Crystal & Case & Method & Remark & Result \\
\hline
OCCH2CC(O)O adsorbate on Ir(100) & - & RPBE//rev-vdW-DF2 & the same calculation in rev-vdW-DF2 missed its lab check & reaction energy to form it from the gases H2O, CH4 and H2 6.48 eV \\
CHOH on the (211) surface of rhodium precovered with 5.6 chlorine atoms per nm² & 1.07 nm² cell & rev-vdW-DF2 & this method missed its lab check on clean surfaces & reaction energy to form it from the gases CH4, H2O and H2 1.16 eV \\
Al atom adsorbed on Ru(0001) at an Al precoverage of 13.2 nm⁻² & 1.59 nm² cell & RPBE//rev-vdW-DF2 & the same calculation in rev-vdW-DF2 missed its lab check on clean surfaces; the surface itself rearranges; the search may have missed a lower arrangement of the layer & formation energy with respect to Al(s) -0.62 eV \\
C2H5 on EtCp-precovered Mo(110) (2.3 EtCp/nm²) & 1.75 nm² cell & RPBE//rev-vdW-DF2 & the same calculation in rev-vdW-DF2 missed its lab check on clean surfaces & E_form using CH4 gas and H2 gas as references 2.16 eV \\
adsorbed SiH on Si-terminated Mo3Si(110) carrying 4.4 pre-adsorbed Cl per nm² & 1.35 nm² cell & r²SCAN+rVV10//rev-vdW-DF2 & the same calculation in rev-vdW-DF2 missed its lab check on clean surfaces & E_form using SiH4 gas and H2 gas as references -0.92 eV \\
Cu(CH3NC(CH3)NCH2) adsorbed on Al/Cu-terminated η2-CuAl(001) (axes b < c < a) & - & RPBE//rev-vdW-DF2 & the same calculation in rev-vdW-DF2 missed its lab check & energy of formation from Cu(s), CH4(g), NH3(g) and H2(g) 5.13 eV \\
SiH2I adsorbed on Ni-terminated δ-Ni2Si(100) (axes b < a < c) precovered with 22.9 Ni per nm² & 1.05 nm² cell & RPBE//rev-vdW-DF2 & the same calculation in rev-vdW-DF2 missed its lab check on clean surfaces; an adsorbed state may be short-lived & reaction energy to form it from the gases SiH4, HI and H2 -2.27 eV \\